First-principles data

When a C atom (bonded to O, and to Al of the surface) of intact adsorbed CO on AlN (0001) face with adsorbed fluorine (F/top-layer Al atomic ratio = 0.75) (areal coverage of 1.00 per square nanometer) is calculated with PBEsol ΔSCF on r²SCAN+rVV10 geometries (remark: not checked against measurements; the slab has an unscreened polarization field; a bond of the surface opens; less sure, as electrons probably drifted into a level that the hole pulls down), the core-level C 1s binding-energy shift (relative to C bonded to O in gaseous CO) is -1.25 eV. We ran r²SCAN ΔSCF on r²SCAN+rVV10 geometries on a C atom (in C3H7O; bonded to H, O and 2 C) of reacted AlMe2(OiPr) (split into Al (on N), 2 × CH3 (on Si) and C3H7O (on Si)) on beta-Si$_3$N$_4$ (0001) (clean surface) (areal coverage of 0.67 per square nanometer) (remark: not checked against measurements; the surface is metastable, as it has a lower form; other products may be lower) and found that its core-level C 1s binding-energy shift (relative to C bonded to H, O and 2 C in gaseous AlMe2(OiPr)) is 0.32 eV, its initial-state part of the C 1s shift (relative to C bonded to H, O and 2 C in gaseous AlMe2(OiPr)) is 1.29 eV and its final-state (screening) part of the C 1s shift (relative to C bonded to H, O and 2 C in gaseous AlMe2(OiPr)) is -0.97 eV. When a C atom (in C8H24N4Ta; bonded to 3 H and N; one of 8 alike) of reacted Ta(NMe2)5 (split into C8H24N4Ta (on Mo and O) and C2H6N (on Mo)) on Mo(110) surface with a 1/2 ML (2×1) oxygen overlayer in threefold sites (areal coverage of 0.89 per square nanometer) is calculated with PBEsol ΔSCF on r²SCAN+rVV10 geometries (remark: not checked against measurements; other products may be lower), the core-level C 1s binding-energy shift (relative to C bonded to 3 H and N in gaseous Ta(NMe2)5, after adding the adsorbate-free surface's work function) is -0.10 eV. When a C atom (in C8H24N4Ta; bonded to 3 H and N; one of 8 alike) of the adsorbed product of the step Ge-H* + Ta(NMe2)5 → Ge-Ta(NMe2)4* + HNMe2 on Ge(100)-(2×1):H with H–Ge–Ge–H dimers (areal coverage of 0.78 per square nanometer) is calculated with PBEsol ΔSCF on r²SCAN+rVV10 geometries (remark: not checked against measurements; the product may have lower forms), the core-level C 1s binding-energy shift (relative to C bonded to 3 H and N in gaseous Ta(NMe2)5) is 0.19 eV. When a C atom (in C14H18Ru; bonded to 3 C) of reacted Ru(EtCp)2 (rearranged) on bare Ru(0001) (coverage 0.99 per nm²) is calculated with RPBE ΔSCF on r²SCAN+rVV10 geometries (remark: not checked against measurements; other products may be lower), the core-level C 1s binding-energy shift (relative to C bonded to 3 C and Ru in gaseous Ru(EtCp)2, after adding the adsorbate-free surface's work function) is -0.91 eV. When a C atom (bonded to 2 H, C and Al, and to W of the surface; C-C 1.53 Å, C-Al 1.99 Å, C-surface W 2.77 Å; one of 2 alike) of intact adsorbed AlEt3 on bare W(110) (coverage 0.88 per nm²) is calculated with RPBE ΔSCF on r²SCAN+rVV10 geometries (remark: not checked against measurements; at best metastable, as a reacted form is lower), the core-level C 1s binding-energy shift (relative to C bonded to 2 H, C and Al in gaseous AlEt3, after adding the adsorbate-free surface's work function) is -1.05 eV. We ran HSE06 ΔSCF on r²SCAN+rVV10 geometries on a C atom (in a molecule with no bond to the surface; bonded to H, 2 C and Hf; one of 8 alike) of intact adsorbed Hf(MeCp)2Me(OMe) on α-cristobalite SiO$_2$(101) with OSiMe3 and OH coverages of 2.4 and 2.4 nm⁻² (areal coverage of 0.61 per square nanometer) (remark: not checked against measurements; one of several forms of this termination) and found that its core-level C 1s binding-energy shift (relative to C bonded to H, 2 C and Hf in gaseous Hf(MeCp)2Me(OMe), a mean over 8 such atoms) is -0.80 eV. When a C atom (bonded to H and 2 O, and to O of the surface) of intact adsorbed HCOOH on clean hexagonal La$_2$O$_3$(0001) (areal coverage of 0.83 per square nanometer) is calculated with PBEsol ΔSCF on r²SCAN+rVV10 geometries (remark: not checked against measurements; at best metastable, as a reacted form is lower; a bond of the surface opens; a little less sure, as it converged slowly), the core-level C 1s binding-energy shift (relative to C bonded to H and 2 O in gaseous HCOOH) is -2.56 eV.